At the Boltzmann equation in PET-MAD, on a structure that the potential relaxed and DFT didn't level, tetragonal Ga2ZnTe4 (space group No. 82) (temperature: 300, grain: 20) shows a share of the lattice thermal conductivity that is tunnelling between modes at 300 K by the Boltzmann equation in a learned potential of 1.00 %, a share of the heat-carrying phonons' scattering that is by four-phonon collisions at 300 K by the Boltzmann equation in a learned potential of 8.0 %, a free path beyond which half of the heat is carried at 300 K by the Boltzmann equation in a learned potential of 99.4 nm, a lattice thermal conductivity along a at 300 K by the Boltzmann equation in a learned potential of 5.77 W/(m K), a lattice thermal conductivity along b at 300 K by the Boltzmann equation in a learned potential of 5.77 W/(m K) and a lattice thermal conductivity along c at 300 K by the Boltzmann equation in a learned potential of 6.76 W/(m K).
According to Meep, on r2SCAN, rhombohedral Ir3Tm2Ho2 (space group No. 166) has a contrast of the mask's dense lines of 93.3 % and a mask's difference in best focus between two pitches of 7.2 nm.
At the r²SCAN level, a (111)-oriented surface of double perovskite TaScCa2O6 shows a surface energy of 1.41 J/m2.
According to HSE06 with spin-orbit coupling where it matters, averaged at 300 K, over all directions, 2H-WTe2 (space group No. 194) (carriers: holes) has a mean hole mass in HSE06 of 0.45 mₑ.